Computed values

chalcopyrite ZnGeAs$_2$ (uniaxially strained by -1% along [100]) was studied in PBEsol+D3(BJ), where its energy relative to the unstrained cell equals 0.508 meV/atom and its uniaxial stress, positive in tension equals -0.722 GPa.